DFT results

Calculations on the reaction O-H* + SiMe3(OMe) + NH3 → O-SiMe3* + MeOH + NH3 (first ligand exchange) on low-cristobalite SiO₂(101) with 4.9 single silanol groups per square nanometre (1.63 nm² cell) with HSE06-D3(BJ)//r²SCAN+rVV10 (remark: r2SCAN+rVV10 missed its lab check on barriers; a higher saddle may lie on the way; a lower path may exist; the saddle covers only a later part of the step) yield a barrier height referenced to the adsorbed state of 1.34 eV, an apparent activation energy (TS relative to the separated reactants) of -0.23 eV and a reverse barrier from the adsorbed products of 1.25 eV.

With RPBE//r²SCAN+rVV10, we obtain for the etch step (*Ge)GeF3 + HF(g) + NH3(g) → *GeH + GeF4(g) + NH3(g) (HF breaking the last Ge-Ge back bond, with NH3 as the proton's relay; once the site has reacted with 2 HF) on Ge(110) whose top-layer Ge atoms each carry one H (1.36 nm² cell) (remark: r2SCAN+rVV10 missed its lab check on barriers; a higher saddle may lie on the way; a lower path may exist; the saddle covers only a later part of the step) an E(TS) − E(adsorbed state) of 0.36 eV and an energy of the transition state relative to the isolated reactants of -0.28 eV.

With optB88-vdW//r²SCAN+rVV10, we obtain for the reaction aniline → NHPh* + H* (by N-H scission, opening one of the surface's Si-N bonds) on β-Si3N4(0001) with 6.0 OH and 6.0 NH per nm² (1.50 nm² cell) (remark: r2SCAN+rVV10 missed its lab check on barriers; the slab has a lower form) a surface reaction barrier starting from the adsorbed state of 2.80 eV and an apparent barrier (transition state vs. separated reactants) of 1.94 eV.

With HSE06-D3(BJ)//r²SCAN+rVV10, we obtain for the etch step (*Ge)(*Si)SiCl2 + Cl2(g) → (*Si)SiCl3 + *GeCl (Cl2 breaking the Si-Ge back bond; once the site has reacted with 1 Cl2; Ge in place of one of the site's Si neighbours) on Si(100)-(2×1) slab fully Cl-capped at the dimers, one Cl per dimer atom (1.18 nm² cell) (remark: r2SCAN+rVV10 missed its lab check on barriers; a lower path may exist; includes the strain of a crowded layer) an E(TS) − E(adsorbed state) of 0.59 eV, an energy of the transition state relative to the isolated reactants of 0.40 eV, a reverse activation energy of 2.74 eV and an overall barrier (largest rise from any state to a later one) of 0.59 eV.

Calculations on the reaction O-H* + Ru(EtCp)2 → O-Ru(EtCp)* + EtCpH (Ru(EtCp)2 = bis(ethylcyclopentadienyl)ruthenium) on a-HfO₂ (6.7 OH/nm²) (1.19 nm² cell) with rev-vdW-DF2//r²SCAN+rVV10 (remark: r2SCAN+rVV10 missed its lab check on barriers; crowded by its periodic images; one patch of a glass that a learned potential made) yield a surface reaction barrier starting from the adsorbed state of 1.98 eV.

Calculations on the reaction Cl* + H* → HCl(g) (recombinative desorption) at facing atoms of two dimer rows (Ge-Cl and Ge-H) on otherwise clean Si(001)-2×1 (2.36 nm² cell) with r²SCAN+rVV10 (remark: this method missed its lab check on barriers; a state with two lone dangling bonds may have a lower, spin-polarized form) yield a reaction barrier of 1.50 eV, a reverse barrier from the adsorbed products of 0.09 eV and an energetic span δE, max(Ej − Ei) with state j after state i, desorption included of 1.81 eV.

Calculations on the reaction SiMe2(nOct)(NMe2) → C12H28NSi* + H* (by C-H scission; SiMe2(nOct)(NMe2) = (dimethylamino)dimethyl(octyl)silane) on clean Ru(0001) (1.57 nm² cell) with RPBE//r²SCAN+rVV10 (remark: r2SCAN+rVV10 missed its lab check on barriers; crowded by its periodic images) yield a surface reaction barrier starting from the adsorbed state of 0.58 eV and an apparent barrier (transition state vs. separated reactants) of 1.93 eV.

With rev-vdW-DF2//r²SCAN+rVV10, we obtain for the reaction P (second layer) + Ge (top layer) → P (top layer) + Ge (second layer) (direct exchange between the top two layers; the two bonded atoms swap places directly, with no adatom or vacancy to help) on clean Ge(001)-(2×1) surface (2.56 nm² cell) (remark: not checked against measurements; its electronic state is in doubt) a transition-state energy relative to an intermediate of 1.32 eV, a reverse activation energy of 1.36 eV and an overall energy barrier (largest rise from any state to a later one) of 1.32 eV.

With RPBE//r²SCAN+rVV10, we obtain for the etch step *AlF + HCl(g) → *AlF-Cl + H (on 1 O) (HCl splitting its H-Cl bond) on amorphous Al2O3 with 7.2 F per nm² (at a site with one Al that starts bonded to F at 1.78, O at 1.80, O at 1.88, O at 1.88 and O at 1.88 Å, 1.11 nm² cell) (remark: not checked against measurements; a lower path may exist; a surface atom is also pulled from its site; one patch of a glass that a learned potential made; one site of one small amorphous model; the surface is metastable, as it has a lower form) an E_act (adsorbed reactants → TS) of 0.48 eV, an E(TS) − E(separated reactants) of 0.21 eV and a reverse activation energy of 1.17 eV.

Calculations on the reaction SiPh(OMe)3 → SiPh(OMe)2* + OMe* (SiPh(OMe)3 = trimethoxy(phenyl)silane) on clean Mo(110) (1.12 nm² cell) with RPBE//r²SCAN+rVV10 (remark: r2SCAN+rVV10 missed its lab check on barriers; crowded by its periodic images) yield a surface reaction barrier starting from the adsorbed state of 0.64 eV and an apparent barrier (transition state vs. separated reactants) of -0.52 eV.